First-principles data

| Formula | System | Theory | Remark | Hafnium 4f7/2 core-electron binding energy shift (ΔCEBE) from the same level in the substrate [eV] |
|---|---|---|---|---|
| fluorinated monoclinic HfO₂(1̄11) with a surface F density of 18.3 × 10¹⁴ cm⁻² | surface Hf atom (bonded to 5 F and 2 O, and to N of the adsorbate; 1.1 Å below the adsorbate-free surface's top heavy atom) beside intact adsorbed Zr(NMe2)4, 0.76 nm⁻² coverage | HSE06 ΔSCF on r²SCAN+rVV10 geometries | its lab check passed, but had no case like this; the surface is metastable, as it has a lower form; a bond of the surface opens; less sure for a transition metal in a compound | 1.36 |